DFT results

## GaAs (F-43m) with Be on 6.25% of the Ga sites (1.4×10²¹ cm⁻³), periodic array of neutral dopants, at the undoped r2SCAN lattice, no spin-orbit coupling
TASK on r²SCAN geometries results
remark: not checked against measurements
host-core-aligned shift of the valence band maximum (VBM) with doping: 0.100 eV
spectral weight retained by the valence band edge: 99 %
Be-projected weight of the valence-band edge: 0.9 %
energy shift of the bottom of the conduction band on doping, with the cores of the host atoms lined up: 0.179 eV
band-unfolding weight of the CBM state: 98 %
Be contribution to the conduction band minimum: 1.2 %

## pristine C54 TiSi₂(001), Cl atom (bonded to Si; Cl-Si 2.09 Å) of intact adsorbed Si2Cl6, coverage = 0.64/nm2
PBEsol ΔSCF on r²SCAN+rVV10 geometries results
remark: its lab check passed, but had no case like this; the thin slab distorts; the surface is metastable, as it has a lower form; partly dissociated, with a bond stretched by over 18%; at best metastable, as a reacted form is lower; a bond of the surface opens
binding energy Eb of the chlorine 2p3/2 level with respect to the Fermi energy after calibration to one experimental line: 199.05 eV

## adsorbate-free Rh(111), surface Rh atom (bonded to 9 Rh, and to Ti of the adsorbate; level with the adsorbate-free surface's top heavy atom) beside intact adsorbed TiF4, coverage = 1.01/nm2
r²SCAN+rVV10 results
shortest Rh–Rh bond: 2.64 Å
max. Rh-Rh bond distance: 2.79 Å
surface–adsorbate Rh–Ti bond length: 2.40 Å

## gas-phase ligand-exchange reaction AlCl₃ + AlH₃ → AlHCl₂ + AlH₂Cl
ωB97M-V//ωB97X-D3(BJ) results
remark: not checked against measurements
molar reaction enthalpy ΔrH at T = 298 K: -18.8 kJ mol⁻¹
Gibbs free energy change for the reaction at 100 °C and 1 bar: -26.7 kJ mol⁻¹
Gibbs free energy change for the reaction at 200 °C and 1 bar: -28.9 kJ mol⁻¹
Gibbs free energy change for the reaction at 300 °C and 1 bar: -31.1 kJ mol⁻¹
Gibbs free energy change for the reaction at 400 °C and 1 bar: -33.4 kJ mol⁻¹

## OH-terminated amorphous SiO₂ (4.1 OH nm⁻²), surface O atom (bonded to H and Si, and to In of the adsorbate; donating an H bond to O; 1.3 Å below the adsorbate-free surface's top heavy atom) beside intact adsorbed InMe3, coverage = 0.69/nm2
HSE06 ΔSCF on r²SCAN+rVV10 geometries results
remark: its lab check passed, but had no case like this; one small patch, and a learned potential made the glass; the surface is metastable, as it has a lower form
O 1s core ionization energy (relative to the vacuum level of the surface with no adsorbate, calibrated using one experimental peak): 538.79 eV
O 1s binding energy shift relative to the substrate peak: 0.62 eV

## ZnInGaO₄ (R3m, rhombohedral), Sn substituting for In (Sn_In), modeled as ordered, 1 x 10^20 defects per cm^3 of charge +1, ignoring phonon scattering by free carriers, mean over all directions
HSE06 (partly with r²SCAN force constants) + T-matrix and Boltzmann transport results
remark: the same calculation in r2SCAN missed its lab check on dopants that give free carriers; the defect's scattering is probably a little low; the real, disordered material conducts heat much less well
κ_lat at 300 K with boundary scattering (L = 20 nm): 5.74 W m-1 K-1
κ_lat at 300 K with boundary scattering (L = 100 nm): 10.4 W m-1 K-1
κ_lat at 300 K with boundary scattering (L = 1000 nm): 17.7 W m-1 K-1

## tetragonal (P42/nmc) ZrO₂ co-doped with Y on 6.25% and Ce on 3.12% of the cation sites, with compensating vacancies on 1.56% of the O sites, no applied stress, one SQS realization with cell contents Zr₂₉Y₂CeO₆₃
HSE results
remark: not checked against measurements
calculated bandgap energy (counting any defect levels): 4.18 eV

## In3AlAs4 (P-43m), Na on Al's site, an ordered alloy, in the growth that favours it most, with chemical potentials relative to the elements of -0.9 eV for Na and -1.09 eV for Al
r²SCAN+rVV10 with HSE06 band edges results
remark: not checked against measurements
defect formation energy at the valence band maximum (q = 0): 2.53 eV
defect formation energy at the valence band maximum (q = -2): 3.24 eV

## dissociative attachment (e + CdCl → Cd + Cl⁻, gas phase)
r²SCAN-D4//ωB97X-D3(BJ) results
remark: not checked against measurements
0 K thermochemical limit for the reaction: -1.45 eV

## tetragonal (P42/nmc) ZrO2 with Ga on 6.25% of the cation sites and Nb on 6.25% of the cation sites, stress-free, one quasi-random Zr28Ga2Nb2O64 cell
r²SCAN+rVV10 results
effective number of nearest neighbors of O: 3.0
mean bond length at O sites: 2.108 Å

## the aqueous cleavage of the Si-O bond of Si(OH)2F-OSiH3 (a cluster model of SiO2) by HCl, 3 further explicit waters, etchant at 1 mol/L, its parts already together, direct path with no adduct
DLPNO-CCSD(T)/CBS//B3LYP-D4 plus ωB97M-V/SMD solvation results
remark: this method missed its lab check
Gibbs energy change ΔG for forming the prereaction complex from the separated reactants at 25 °C: 15.6 kJ mol⁻¹
G_rel of the TS (Si–Cl formation + Si–O scission + 2 H transfers, 25 °C, zero at isolated reactants): 86.4 kJ mol⁻¹
G_rel of the product complex (25 °C, reference: infinitely separated reactants): 56.5 kJ mol⁻¹

## Rh at an Ti site in a-TiN, averaged over the different sites
PBEsol on r²SCAN geometries results
remark: not checked against measurements; a learned potential made the glass; sites were chosen for an easy hop of the host's atom
binding energy to a neighboring Ti vacancy (positive = attractive): -0.28 eV
vacancy-mediated migration barrier into an adjacent Ti vacancy: 0.61 eV
excess activation energy of vacancy-mediated hopping over Ti's own (hop barrier difference less vacancy binding): -0.65 eV

## amorphous indium gallium zinc oxide with an atomic ratio of In:Ga:Zn = 1:1:4, O atom (bonded to 2 Ga and 1 Zn; 3.98 Å from the defect) at interstitial H (charge -1; as H on metal; nearest metals Zn at 1.7 Å, In at 1.9 Å, Zn at 2.5 Å, In at 2.9 Å and Zn at 3.2 Å)
LAK on r²SCAN geometries results
remark: such values missed their lab check; a learned potential made the glass; usually not the lowest form at this charge
oxygen-17 quadrupolar coupling C_Q: 5.26 MHz

## hexagonal La₂O₃ (P3̄m1, trigonal), Zn substituting for La (Zn_La), overall spin moment 0 μB when the defect charge is -1, 1 μB when it is -2
HSE results
remark: one charge is never the lowest (negative U); one vibration describes it poorly; the host also self-traps holes; from an extrapolated curve; such barriers missed their lab check, and real ones can be far lower
hole capture barrier from Marcus theory (initial charge state -2): 2.00 eV

## an N vacancy near the interface of pseudomorphic Al0.25Ga0.75N on GaN(0001), 4.1 Å into the Al0.25Ga0.75N from interface 2, the N face, (000-1), of GaN against Al0.25Ga0.75N, at a site bonded to 1 Al + 3 Ga
HSE results
remark: one site in one model; this method missed its lab check
defect transition level above the valence band of GaN for charge +1 → 0, without lattice relaxation after the transition: 3.71 eV
energy gained by relaxing the defect in charge state 0 from the geometry of charge state +1: 0.62 eV
defect transition level above the valence band of GaN for charge 0 → +1, without lattice relaxation after the transition: 2.24 eV
energy gained by relaxing the defect in charge state +1 from the geometry of charge state 0: 0.84 eV
configuration coordinate displacement ΔQ for the +1/0 transition: 2.9 amu^½ Å

## a proton bound to O at the 180° domain wall on (100) in polar orthorhombic (Pca21) ZrO2, with the tetragonal pattern kept and the polar layers in register, charge +1, defect at (0.25, 0.75, 0.25) of the non-polar parent's cell, 3-fold O site, one defect per 51 Å² of wall
r²SCAN+rVV10 results
distance from H to its nearest bonded neighbour at the lowest-energy domain-wall site: 0.97 Å
Bader charge of H at its most stable site at the domain wall: 0.57 e
shortest bond length of H in the energetically favored domain: 0.97 Å
Bader charge of H in its preferred domain: 0.57 e

## gas-phase reaction Te(OtBu)2 + NH3 → Te(NH2)(OtBu) + tBuOH
PBE0-D3(BJ) results
remark: not checked against measurements
ΔH(298 K) of reaction: 6.6 kJ mol⁻¹
reaction entropy ΔSr (298 K, 1 bar): 40 J/(mol K)

## P adsorbed on free-standing single-layer 2H-WSe₂
r²SCAN+rVV10 results
remark: the same atoms are lower as another defect; such values missed their lab check
E(+/0) - E_VBM: 0.05 eV
E_CBM - E(+/0): 1.66 eV
Fermi-level position of the +1/0 charge-state transition, with the vacuum level as zero: -5.30 eV
E(0/−) - E_VBM: 1.48 eV
E_CBM - E(0/−): 0.22 eV
Fermi-level position of the 0/-1 charge-state transition, with the vacuum level as zero: -3.86 eV

## bare CoSi2(111), ending in a Si-Co-Si trilayer, surface Co atom (bonded to 7 Si, and to Cl of the adsorbate; 0.5 Å below the adsorbate-free surface's top heavy atom) beside reacted BCl3 (split into BCl2 (on Co and Si) and Cl (on Co and Si)), coverage 0.91 per nm²
PBEsol ΔSCF on r²SCAN+rVV10 geometries results
remark: its lab check passed, but had no case like this; its calibration, in a metal, may not carry over; other products may be lower
binding energy Eb of the cobalt 2p3/2 level with respect to the Fermi energy after calibration to one experimental line: 778.30 eV

## TiO₂:Al (rutile, 2 Al_Ti + 1 V_O in 8 f.u.), -1% biaxially strained (100) film, most stable arrangement identified, space group P1, axes as in ideal rutile, single-domain state at constant strain and 0 K
LDA results
remark: the same calculation in r2SCAN+rVV10 missed its lab check; r2SCAN+rVV10 missed a lab check of how strain shifts anatase's soft mode; undoped rutile TiO2 comes out much too soft
induced polarization along the film normal at E = 1 MV/cm (softer bias polarity): 2.99 μC/cm2
energy density ∫E dP on charging to 1 MV/cm in the softer of the two out-of-plane directions: 1.53 J/cm³

## TiO₂:In (rutile, 2 In_Ti + 1 V_O in 8 f.u.), most stable configuration found, fully relaxed cell, orthorhombic Imm2, parent rutile axes with a ≤ b
GGA-PBEsol results
remark: not checked against measurements; undoped rutile TiO2 comes out much too soft; includes local shifts around the defects
mean Ti polar displacement along the a axis: 0.071 Å
average polar displacement of Ti along b: 0.071 Å
mean polar displacement Δ_Ti along c: 0.000 Å
ionic dipole moment per unit volume from formal charges: 10.8 μC/cm2

## amorphous indium gallium zinc oxide with an atomic ratio of In:Ga:Zn = 1:3:2, Zn atom (neighbours O at 1.84, 1.89 and 1.95 Å; nearest metal Ga at 2.91 Å; 2.4 Å from the defect) at an O vacancy (charge +2; the missing O was bonded to 1 Ga and 2 Zn; nearest metals Zn at 2.4 Å, Zn at 2.6 Å, Ga at 2.8 Å, Ga at 3.4 Å and Ga at 3.4 Å)
r²SCAN results
remark: such values missed their lab check; a learned potential made the glass
⁶⁷Zn quadrupole coupling C_Q (eQV_zz/h): 53.1 MHz
EFG asymmetry parameter η: 0.42

## gallium zinc oxide (amorphous, 1 Ga per 2 Zn), Zn atom (bonded to 4 O; 3.16 Å from the defect) at interstitial H (charge -1; as a hydroxyl; nearest metals Ga at 2.3 Å, Ga at 2.5 Å, Ga at 2.6 Å, Zn at 3.1 Å and Zn at 3.1 Å)
LAK on r²SCAN geometries results
remark: such values missed their lab check; a learned potential made the glass; metals trap two of the electrons, and in HSE06 such forms are almost never as stable as charge +1
⁶⁷Zn quadrupole coupling C_Q (eQV_zz/h): 19.6 MHz

## the gas-phase dissociation RhCp(CO)(SMe2)⁺ → Rh(CO)(SMe2) + Cp⁺
ωB97M-V//ωB97X-D3(BJ) results
remark: not checked against measurements
dissociation energy at 0 K: 5.25 eV